Calculated properties

Calculations on a Mg-for-Ga substitution paired with a Ca-for-Ga substitution in Ga1 N1 (charge 0, spin 1, about C1 symmetry, nucleus: Ga with 4 N at 1.92 to 1.95 Å, 1.93 Å from the atom with the most spin) with DD-PBE0 on HSE06 geometries (remark: the isotropic part lacks core polarization) yield an isotropic ⁶⁹Ga hyperfine coupling a of -48.9 MHz and an axial ⁶⁹Ga hyperfine coupling b (A∥ = a + 2b) of 0.73 MHz.